Simulation summary

formula  symmetry  system  method  nearest F–Cu separation [angstrom]  off-center displacement of F [angstrom]
Cu  Fm-3m  Co-F pair (Co on Cu's site and F on Cu's site), 108-site supercell, 2.12 Å apart, on lattice sites 2.53 Å apart, sharing 2 host neighbours  r2SCAN meta-GGA  2.25  0.57